formula, space group, method, result, measured
tetragonal LiAg₂Sn, "P4/mmm, No. 123", r²SCAN, calculated density 7.804 g/cm³; average nearest-neighbor distance 2.937 Å, -
trigonal MoWS₃Te, "P3m1, No. 156", PBE+D3(BJ), calculated density 7.424 g/cm³; average nearest-neighbor distance 2.462 Å; a-axis length 3.232 Å; c-axis length 12.45 Å; mean distance d_avg of the 3 nearest atoms from the W site 2.407 Å, -
orthorhombic Nb₂O₅, "Cmmm, No. 65", GGA-PBE, calculated density 4.488 g/cm³; average nearest-neighbor distance 1.942 Å; a-axis length 3.849 Å; b 13.17 Å; c-axis length 3.880 Å; mean distance d_avg of the 6 nearest atoms from the Nb site 2.004 Å, Nb2O5 (phase not stated): density 4.47 g/cm³ (given as specific gravity)
cubic La₂GaBO₆, "Fm3̄m, No. 225", LDA, calculated density 7.574 g/cm³; average nearest-neighbor distance 1.926 Å; a-axis length 7.359 Å; mean distance d_avg of the 6 nearest atoms from the B site 1.729 Å, -